DFT results

At the DFT (r2SCAN) level, a Zn atom (bonded to 4 O; 3.83 Å from the defect) at an O vacancy (charge +2; the missing O was bonded to 3 In and 1 Zn; nearest metals In at 2.2 Å, Zn at 2.2 Å, In at 2.5 Å, In at 2.5 Å and Zn at 3.2 Å) in non-crystalline In-Zn oxide of metal composition In:Zn = 1:2 (remark: not checked against measurements; a learned potential made the glass; includes a lasting rearrangement of the glass; without the cell's charged background, about 0.2 eV higher per unit of positive charge; with the core hole its sign may differ) shows a Zn 1s binding energy shift in the initial-state approximation, relative to the Zn mean in the pristine film of -0.02 eV and a defect-induced initial-state shift in the Zn 1s binding energy of the same atom of 0.00 eV.
At the DFT (r2SCAN) level, a Zn atom (bonded to 4 O; 3.84 Å from the defect) (the higher in shift of 2 such) at interstitial H (charge -1; as a hydroxyl; nearest metals Zn at 2.0 Å, Zn at 2.3 Å, Zn at 2.5 Å, Zn at 2.5 Å and Zn at 2.8 Å) in non-crystalline In-Zn oxide of metal composition In:Zn = 1:5 (remark: not checked against measurements; a learned potential made the glass; it may ionize in a larger cell; metals trap two of the electrons, and in HSE06 such forms are almost never as stable as charge +1; without the cell's charged background, about 0.2 eV higher per unit of positive charge; with the core hole its sign may differ) shows a Zn 1s binding energy shift in the initial-state approximation, relative to the Zn mean in the pristine film of 0.35 eV and a defect-induced initial-state shift in the Zn 1s binding energy of the same atom of 0.12 eV.
According to DFT (r2SCAN), a Zn atom (bonded to 4 O; 3.73 Å from the defect) at an O vacancy holding one H (charge -1; as H on metal; the missing O was bonded to 1 In and 3 Zn; nearest metals Zn at 1.9 Å, Zn at 2.1 Å, Zn at 2.1 Å, In at 2.2 Å and Zn at 3.1 Å) in amorphous In-Zn oxide (In:Zn = 1:3) (remark: not checked against measurements; a learned potential made the glass; it may ionize in a larger cell; metals trap two of the electrons, and in HSE06 such forms are almost never as stable as charge +1; without the cell's charged background, about 0.2 eV higher per unit of positive charge; with the core hole its sign may differ) has a Zn 1s binding energy shift in the initial-state approximation, relative to the Zn mean in the pristine film of 0.27 eV and a defect-induced initial-state shift in the Zn 1s binding energy of the same atom of 0.41 eV.
At the DFT (r2SCAN) level, a Zn atom (bonded to 5 O; to 4 O without the defect; 2.40 Å from the defect) at interstitial H (charge -1; as a hydroxyl; nearest metals Zn at 2.4 Å, In at 2.6 Å, Ga at 2.6 Å, Ga at 2.6 Å and Zn at 2.7 Å) in amorphous In-Ga-Zn-O (In:Ga:Zn = 1:3:6) (remark: not checked against measurements; a learned potential made the glass; metals trap two of the electrons, and in HSE06 such forms are almost never as stable as charge +1; without the cell's charged background, about 0.2 eV higher per unit of positive charge; with the core hole its sign may differ) shows a Zn 1s binding energy shift in the initial-state approximation, relative to the Zn mean in the pristine film of 0.32 eV and a defect-induced initial-state shift in the Zn 1s binding energy of the same atom of 0.00 eV.
At the DFT (r2SCAN) level, a Zn atom (neighbours O at 1.84, 1.90 and 1.97 Å; nearest metal Ga at 3.05 Å) in non-crystalline Ga-Zn oxide of metal composition Ga:Zn = 1:1 (undefected host, quenched structure no. 3) (remark: not checked against measurements; a learned potential made the glass) shows a Zn 1s binding energy shift in the initial-state approximation, relative to the Zn mean in the pristine film of 0.62 eV.
At the DFT (r2SCAN) level, a Zn atom (bonded to 3 O; to 4 O without the defect; 2.53 Å from the defect) at an O vacancy with one H 3.7 Å away (charge -1; as H on metal; the missing O was bonded to 1 In and 2 Zn; the metals nearest to the vacant site are In at 1.7 Å, Zn at 1.8 Å, Zn at 1.9 Å, Zn at 2.5 Å and Zn at 3.2 Å) in low-density amorphous InGaZnO4 (5.24 g/cm³) (remark: not checked against measurements; a learned potential made the glass; metals trap two of the electrons, and in HSE06 such forms are almost never as stable as charge +1; without the cell's charged background, about 0.2 eV higher per unit of positive charge; with the core hole its sign may differ) shows a Zn 1s binding energy shift in the initial-state approximation, relative to the Zn mean in the pristine film of 0.62 eV and a defect-induced initial-state shift in the Zn 1s binding energy of the same atom of 0.73 eV.
At the DFT (r2SCAN) level, a Zn atom (bonded to 4 O; 3.24 Å from the defect) at an O vacancy holding one H (charge -1; as H on metal; the missing O was bonded to 4 Zn; nearest metals Zn at 1.7 Å, Zn at 2.0 Å, Zn at 2.3 Å, Zn at 2.7 Å and Zn at 3.3 Å) in non-crystalline Ga-Zn oxide of metal composition Ga:Zn = 1:2 (remark: not checked against measurements; a learned potential made the glass; it may ionize in a larger cell; metals trap two of the electrons, and in HSE06 such forms are almost never as stable as charge +1; includes a lasting rearrangement of the glass; without the cell's charged background, about 0.2 eV higher per unit of positive charge; with the core hole its sign may differ) shows a Zn 1s binding energy shift in the initial-state approximation, relative to the Zn mean in the pristine film of -0.18 eV and a defect-induced initial-state shift in the Zn 1s binding energy of the same atom of -0.25 eV.
At the DFT (r2SCAN) level, a Zn atom (with a share of the trapped electrons; neighbours O at 1.94, 1.98 and 2.46 Å; nearest metal Ga at 2.42 Å; 1.51 Å from the defect) at an O vacancy with one H 2.8 Å away (charge -1; as H on metal; the missing O was bonded to 1 Ga and 2 Zn; the metals nearest to the vacant site are Zn at 1.5 Å, Ga at 1.6 Å, Zn at 1.9 Å, Zn at 3.2 Å and Zn at 3.5 Å) in non-crystalline Ga-Zn oxide of metal composition Ga:Zn = 1:5 (remark: not checked against measurements; a learned potential made the glass; metals trap two of the electrons, and in HSE06 such forms are almost never as stable as charge +1; without the cell's charged background, about 0.2 eV higher per unit of positive charge; with the core hole its sign may differ) shows a Zn 1s binding energy shift in the initial-state approximation, relative to the Zn mean in the pristine film of 0.73 eV and a defect-induced initial-state shift in the Zn 1s binding energy of the same atom of 0.77 eV.